Computed values

Experimentally, TiRb2F6 (P-3m1) has a density of 3.6 g/cm³.
Q: What does DFT (r2SCAN) give for TiRb2F6 (P63mc)?
A: The shear modulus μ is 12.1 GPa, the Young's modulus is 31.1 GPa, the Poisson ratio (ν) is 0.29, the density is 3.69 g/cm³, the bulk modulus B is 24.6 GPa and the A^U is 0.01.

Q: What does r²SCAN+U give for PuCs2I4Br2 (C2/m)?
A: The volume is 44.9 Å^3/atom.

Q: What does DFT (r2SCAN) give for Mg3Rh2Zn4 (C2/m)?
A: The ωp is 4.77 eV, the RMS Fermi velocity is 6.20 ×10⁵ m/s, the ρ·λ is 14.2 ×10⁻¹⁶ Ω m², the plasma frequency along the direction where it is lowest is 4.48 eV, the ωp,max is 5.20 eV and the ρλ product along the best axis is 12.7 ×10⁻¹⁶ Ω m².

Task: estimate the DFT (r2SCAN) result for MgLa2Ge3 (Pnma).
Answer: heat of formation -0.81 eV per atom